Computed values

wurtzite AlN (0001) slab model (space group P63mc, 7 cation layers, no substrate), 2×2 surface cell, positive face with 3 OH⁻ added, negative face with 3 H⁺ added, 1 In replacing Al per 33 Å² cell, located in the negative face's outermost cation layer
functional: r2SCAN on r2SCAN+rVV10 geometries
remark: not checked against measurements
solution energy (taking up wurtzite InN and giving off wurtzite AlN): 0.744 eV per In